DFT results

NbW$_{3}$S$_{4}$Se$_{4}$ (space group P$\bar{6}$m2), -2% biaxial strain in the (0001) plane; rev-vdW-DF2; cell volume per atom 18.9 A^3/atom
Cs$_{2}$NaNbOF$_{5}$ (space group I4mm); SevenNet-0 (machine-learned potential); elastic stiffness constant C$_{44}$ 19.40 GPa; VRH Poisson's ratio 0.306; aggregate compressional wave velocity V$_{P}$ 3.638 km s⁻¹; isotropic aggregate V$_{S}$ 1.922 km s⁻¹; Debye temperature from elastic wave velocities 243.3 K
MnS (space group P6$_{3}$/mmc); r²SCAN (remark: not the ground state); net magnetization 2.50 μ_B/atom
CrTi$_{5}$HfN$_{7}$ (space group R3m); BEEF-vdW (remark: doubtful: it includes the strain energy of another functional's geometry); heat of formation -1.46 eV atom⁻¹
Pb$_{2}$ZnReO$_{6}$ (space group I4/m); PBEsol; net magnetization 0.05 μ_B/atom
ZnAlPSe (space group R3m); MACE-MPA-0 (machine-learned potential); lowest optical phonon frequency at Γ (imaginary shown as negative) 76.99 1/cm
Lu$_{3}$AlO$_{6}$ (space group Cmc2$_{1}$), +2.4% biaxial strain in the (100) plane; PBEsol (remark: doubtful); orientationally averaged effective hole mass (harmonic average) 1.597 m_0
Ta$_{6}$FeP$_{2}$ (space group P$\bar{6}$2m), +2.25% shear strain between [1-100] and [11-20]; LDA; calculated E$_{g}$ 0.00 eV
Mg$_{5}$Zn$_{2}$Se$_{3}$Te$_{4}$ (space group R3m); PET-OMAD-S (machine-learned potential); G$_{Hill}$ 14.11 GPa; E$_{Hill}$ 38.07 GPa; elastic stiffness constant C$_{11}$ 66.04 GPa; elastic stiffness constant C$_{12}$ 33.42 GPa; elastic stiffness constant C$_{13}$ 26.63 GPa; elastic stiffness constant C$_{33}$ 72.60 GPa
Ti$_{3}$Ni$_{2}$AgAl$_{15}$ (space group Cm); HSE06; calculated E$_{g}$ 0.00 eV
AlBNP (space group C2/m); r²SCAN+rVV10; CBM effective mass 0.56 m_0
SrIn2O4 (space group Ama2), +0.75% biaxial strain in the (001) plane; PBEsol; calculated minimum vertical band gap 1.322 eV; vs experimental value: unstrained SrIn2O4 (tunnel structure, Pnma): band gap = 3.6 eV